First-principles data

rhombohedral cobalt metastannate (#148), -2% uniaxial strain along [0001] by PBEsol+DMFT => largest lasting moment of a d shell in the paramagnet 2.885 μB, largest instantaneous moment of a d shell 2.907 μB
rhombohedral La4RhAg2In intermetallic (#166) by PBEsol+DMFT => largest lasting moment of a d shell in the paramagnet 0.030 μB, largest instantaneous moment of a d shell 1.202 μB, mass enhancement of the quasiparticles 1.009
orthorhombic Co3Al5 intermetallic (#65) by PBEsol+DMFT => largest lasting moment of a d shell in the paramagnet 0.213 μB, largest instantaneous moment of a d shell 1.344 μB, mass enhancement of the quasiparticles 1.448
TaNbAs2 (Imm2), +2.4% biaxial strain in the (001) plane by PBEsol+DMFT => largest lasting moment of a d shell in the paramagnet 0.038 μB, largest instantaneous moment of a d shell 1.732 μB, mass enhancement of the quasiparticles 1.047
tetragonal zirconium tantalum nickel germanide ZrTaNi2Ge4 (#99) by PBEsol+DMFT => largest lasting moment of a d shell in the paramagnet 0.148 μB, largest instantaneous moment of a d shell 1.003 μB, mass enhancement of the quasiparticles 1.237
orthorhombic HMnOI (#26) by PBEsol+DMFT => largest lasting moment of a d shell in the paramagnet 4.884 μB, largest instantaneous moment of a d shell 4.895 μB
tetragonal CrV4CN4 (#107) by PBEsol+DMFT => largest lasting moment of a d shell in the paramagnet 1.735 μB, largest instantaneous moment of a d shell 2.399 μB
Heusler Co2MnSi (#225), -1.2% biaxial strain in the (001) plane by PBEsol+DMFT => largest lasting moment of a d shell in the paramagnet 3.234 μB, largest instantaneous moment of a d shell 3.446 μB
orthorhombic ZrCrRh2 intermetallic (#47) by PBEsol+DMFT => largest lasting moment of a d shell in the paramagnet 3.969 μB, largest instantaneous moment of a d shell 4.118 μB
orthorhombic titanium niobium chromium nitride TiNb3CrN5 (#44) by PBEsol+DMFT => largest lasting moment of a d shell in the paramagnet 2.340 μB, largest instantaneous moment of a d shell 2.772 μB
tetragonal WFe2Ni intermetallic (#123), -1.6% biaxial strain in the (001) plane by PBEsol+DMFT => largest lasting moment of a d shell in the paramagnet 0.525 μB, largest instantaneous moment of a d shell 1.820 μB, mass enhancement of the quasiparticles 1.716
tetragonal SmMn2Sn2 intermetallic (#139), on the lattice of SmMn2Ge2 by PBEsol+DMFT => largest lasting moment of a d shell in the paramagnet 2.216 μB, largest instantaneous moment of a d shell 2.762 μB
trigonal Co2Ga3 intermetallic (#164) by PBEsol+DMFT => largest lasting moment of a d shell in the paramagnet 0.221 μB, largest instantaneous moment of a d shell 1.384 μB, mass enhancement of the quasiparticles 1.413
Sc5Co4In (P4/mmm) by PBEsol+DMFT => largest lasting moment of a d shell in the paramagnet 0.318 μB, largest instantaneous moment of a d shell 1.442 μB, mass enhancement of the quasiparticles 1.437
tetragonal Co2Rh5Pt intermetallic (#139) by PBEsol+DMFT => largest lasting moment of a d shell in the paramagnet 1.031 μB, largest instantaneous moment of a d shell 1.755 μB, mass enhancement of the quasiparticles 1.779
cubic CrRh3 intermetallic (#221), +3.6% uniaxial strain along [111] by PBEsol+DMFT => largest lasting moment of a d shell in the paramagnet 2.248 μB, largest instantaneous moment of a d shell 2.984 μB
orthorhombic cadmium nickel oxide CdNiO2 (#47) by PBEsol+DMFT => largest lasting moment of a d shell in the paramagnet 1.917 μB, largest instantaneous moment of a d shell 1.938 μB
tetragonal ReNi5Al intermetallic (#123) by PBEsol+DMFT => largest lasting moment of a d shell in the paramagnet 0.094 μB, largest instantaneous moment of a d shell 1.057 μB, mass enhancement of the quasiparticles 1.235
monoclinic Fe2CoMn3 intermetallic (#10), at 12 GPa by PBEsol+DMFT => largest lasting moment of a d shell in the paramagnet 0.703 μB, largest instantaneous moment of a d shell 2.125 μB, mass enhancement of the quasiparticles 1.712
ilmenite nickel titanium oxide by PBEsol+DMFT => largest lasting moment of a d shell in the paramagnet 1.855 μB, largest instantaneous moment of a d shell 1.898 μB
orthorhombic manganese ditelluride (#64), +1.6% biaxial strain in the (001) plane, other dimensions held by PBEsol+DMFT => largest lasting moment of a d shell in the paramagnet 3.132 μB, largest instantaneous moment of a d shell 3.359 μB
L12 TaCo3 (Pm-3m) by PBEsol+DMFT => largest lasting moment of a d shell in the paramagnet 0.213 μB, largest instantaneous moment of a d shell 1.439 μB, mass enhancement of the quasiparticles 1.485
rhombohedral indium vanadium oxide In3VO7 (#160), -2% biaxial strain in the (0001) plane by PBEsol+DMFT => largest lasting moment of a d shell in the paramagnet 0.032 μB, largest instantaneous moment of a d shell 1.472 μB
tetragonal cadmium manganese germanide CdMnGe (#129) by PBEsol+DMFT => largest lasting moment of a d shell in the paramagnet 3.119 μB, largest instantaneous moment of a d shell 3.364 μB